| compound | symmetry | case | functional | remark | defect formation enthalpy ΔH_f [eV] |
|---|---|---|---|---|---|
| TaSn3S6Se2 | - | neutral S vacancy (site 6 of 6) in a sheet, 36-atom cell, from the pure elements | DFT (r2SCAN) | - | 2.1 |
| ordered PbSnS0.5Se1.5 | No. 166 | neutral Sn vacancy, vs. pure elements, 32 atoms/cell | AM05 | doubtful: it includes the strain energy of another functional's geometry | 1.3 |
| VRuCoSi3 | R3m | neutral V interstitial, 24-atom cell, from the pure elements | r²SCAN+SOC | doubtful: it includes the strain energy of another functional's geometry | -1.7 |
| SnBiSe | No. 156 | neutral Bi vacancy (next to 3 Bi and 3 Se), vs. pure elements, 24 atoms/cell | rVV10 | - | 1.5 |
| MgRh4Al3 | No. 123 | neutral Mg vacancy, vs. pure elements, 32 atoms/cell | PET-OMAD-S (machine-learned potential) | - | 2.3 |
| Mo2CoNi | No. 123 | neutral antisite Co on the Ni sublattice, vs. pure elements, 32 atoms/cell | DFT (r2SCAN) | - | 0.4 |
| WCrCo2 | No. 123 | neutral Cr vacancy, vs. pure elements, 32 atoms/cell | PET-OMat-S (machine-learned potential) | - | 2.0 |
| TiAl7 | No. 12 | neutral Al vacancy (site 4 of 4), 32-atom supercell, Al-rich conditions | DFT (PBEsol) | - | 1.7 |
| CaCuBN | No. 129 | neutral B vacancy, vs. pure elements, 32 atoms/cell | PET-OMAD-S (machine-learned potential) | - | 2.3 |
| Cs2BiF6 | P-3m1 | neutral F interstitial, 27-atom cell, from the pure elements | SevenNet-l3i5 (machine-learned potential) | - | -1.1 |
| InGa3Al2P6 | No. 21 | neutral antisite Al on the Ga sublattice (site 1 of 2), vs. pure elements, 24 atoms/cell | DFT (PBEsol) | - | -0.4 |
| Sc5Sn2Sb | No. 140 | neutral Sc vacancy (11-fold site), vs. pure elements, 32 atoms/cell | AM05 | doubtful: it includes the strain energy of another functional's geometry | 1.7 |
| Pb3SnSe2Te2 | P4mm | neutral Sn-on-Pb antisite (site 2 of 3), 32-atom cell, from the pure elements | MACE-MPA-0 (machine-learned potential) | doubtful: it includes the strain energy of another functional's geometry | 0.3 |
| Y3PdAl5 | No. 157 | neutral antisite Pd on the Y sublattice, vs. pure elements, 27 atoms/cell | hybrid DFT (HSE06) | doubtful: it includes the strain energy of another functional's geometry | 1.7 |
| Pd7InSb2 | I4/mmm | neutral Pd vacancy (8-fold site), 30-atom cell, from the pure elements | PET-OMat-S (machine-learned potential) | - | 0.9 |
| K2TlSbCl6 | No. 146 | neutral Cl vacancy (site 1 of 2), vs. pure elements, 30 atoms/cell | BLYP | - | 2.7 |
| Ba2CaAu | No. 123 | neutral Ca self-interstitial, vs. pure elements, 32 atoms/cell | r²SCAN+SOC | doubtful: it includes the strain energy of another functional's geometry | 1.5 |
| Sr2MgIr4Ge3 | No. 115 | neutral H interstitial defect, vs. pure elements, 30 atoms/cell | optB88-vdW | doubtful: it includes the strain energy of another functional's geometry | 0.2 |
| Pd4Cu5 | No. 71 | neutral antisite Cu on the Pd sublattice, 27-atom supercell, Cu-rich conditions | SevenNet-0 (machine-learned potential) | - | -0.1 |
| Ag12Zn3Al | No. 123 | neutral Zn vacancy (site 1 of 2), vs. pure elements, 32 atoms/cell | DFT (PBEsol) | - | 0.9 |
| Co4ZnGa3 | P4/mmm | neutral Co vacancy (next to 8 Ga), 32-atom cell, from the pure elements | DFT (PBEsol) | - | 0.6 |
| NaPSe3 | P-1 | neutral Se vacancy (site 2 of 3), 30-atom cell, from the pure elements | DFT (PBEsol) | - | 0.7 |
| In2Ga2SnO8 | No. 12 | neutral antisite Sn on the Ga sublattice, vs. pure elements, 39 atoms/cell | hybrid DFT (HSE06) | doubtful: it includes the strain energy of another functional's geometry | 2.0 |
| SrZnGa | Imm2 | neutral Ar interstitial, 24-atom cell, from the pure elements | DFT (r2SCAN) | - | 3.7 |